DFT results

amorphous In-Ga-Zn-O (In:Ga:Zn = 10:1:1), metal with a share of the trapped electrons at an O vacancy holding one H (charge -1; with two electrons trapped on metals)
functional: r2SCAN ΔSCF
remark: not checked against measurements; a learned potential made the glass; without the cell's charged background, about 0.2 eV higher per unit of positive charge; most sites may ionize in a larger cell; some sites aren't minima in HSE06; some sites include a lasting rearrangement of the glass; most sites are probably less stable than at charge +1
avg. ΔBE(Ga 2p) (7 Ga sites, vs. mean Ga BE of the defect-free film): -0.40 eV
minimum Ga 2p core-level binding-energy shift over 7 Ga sites (relative to the Ga mean in the defect-free film): -0.67 eV
highest Ga 2p core-level shift among 7 Ga sites, relative to the mean Ga 2p binding energy of the defect-free film: 0.05 eV
avg. ΔBE(In 3d) (33 In sites, vs. mean In BE of the defect-free film): -0.32 eV
minimum In 3d core-level binding-energy shift over 33 In sites (relative to the In mean in the defect-free film): -1.03 eV
highest In 3d core-level shift among 33 In sites, relative to the mean In 3d binding energy of the defect-free film: 0.08 eV

vitreous Hf2Si2O5N2, one H2O molecule, most stable site in a single supercell, center 2.21 Å from the nearest unperturbed host atom, shortest guest–host distance d(H–O) = 1.48 Å
functional: r2SCAN on r2SCAN+rVV10 geometries
remark: not checked against measurements; a learned potential made the glass; for the intact gas, which may also react with the glass
E(host + dissolved gas) − E(host) − E(free gas): -1.10 eV

Ni-site Ta in amorphous Ni50Ta50, unweighted average over sites
functional: PBEsol on r2SCAN geometries
remark: not checked against measurements; a learned potential made the glass; only 2 sites gave a value; sites were chosen for an easy hop of the host's atom
binding energy with an adjacent nickel vacancy, positive when binding is favorable: 0.24 eV

1L In2SSe2 (α-In2Se3 prototype, bottom→top S-In-Se-In-Se), reversed polarity (4-fold metal at top), cell clamped to the polar one (4-fold metal at bottom)
functional: r2SCAN meta-GGA
remark: not checked against measurements
relative energy with respect to the polar structure: 6.70 meV per 5-atom cell
electrostatic potential jump across the slab, top minus bottom vacuum: 1.555 V

Ge(111), with one H on each top Ge atom, etch step (*Ge)SiBr3 → *GeBr + SiBr2(g) (SiBr2 leaving), 1.25 nm² cell
functional: r2SCAN+rVV10
remark: not checked against measurements
reaction energy to the adsorbed products, before desorption: 1.52 eV

Cl-decorated regular Si-Si bond near the Si4O5N2/Si(001) interface, at a depth of 1.0 Å in the Si from interface 1
functional: HSE06 hybrid DFT
remark: one site in one model; the defect moves or rebonds away from this site; its rebonding leaves an atom further out short of a bond
net magnetic moment (spin only) in charge state 0: 1 Bohr magnetons
nearest-neighbour distance of the Cl atom (Cl–Si), q = 0: 2.123 Å
partial charge of the chlorine atom from intrinsic atomic orbitals, charge state 0: -0.29 e
peak single-atom spin from Hirshfeld population analysis, on Si, in the 0 charge state: 0.48 Bohr magnetons

the reaction Cu(P(CH3)3)(Cp)* → Cu(Cp)* + P(CH3)3* on Al-terminated θ-CuAl2(001) precovered with 6.0 C2H5 per nm², 1.83 nm² cell
functional: rev-vdW-DF2
remark: the surface itself rearranges; the layer rearranges into a higher form than its reference, and a lower one may exist; the search may have missed a lower arrangement of the layer; getting through the layer probably has a higher barrier
TS Cu···P distance (bond cleavage): 2.98 Å
modulus of the imaginary harmonic frequency of the transition structure on a rigid slab: 29 cm^-1
net Bader charge on the adsorbate in the activated complex: -0.43 e
ZPE correction to the forward barrier: -0.02 eV

amorphous In-Ga-Zn-O (In:Ga:Zn = 2:3:1), O atom (of a hydroxyl; neighbours Zn at 1.88 Å (which has 4 O), In at 2.11 Å (6 O); H at 0.980 Å; 0.98 Å from the defect) at interstitial H (charge -1; as a hydroxyl; nearest metals Zn at 2.3 Å, Ga at 2.5 Å, In at 2.7 Å, In at 3.0 Å and Ga at 3.1 Å)
functional: r2SCAN meta-GGA
remark: such values missed their lab check; a learned potential made the glass; it may ionize in a larger cell; metals trap two of the electrons, and in HSE06 such forms are almost never as stable as charge +1; includes a lasting rearrangement of the glass; the sign means little, as η is near 1
C_Q(¹⁷O): 5.49 MHz
electric field gradient asymmetry parameter: 0.93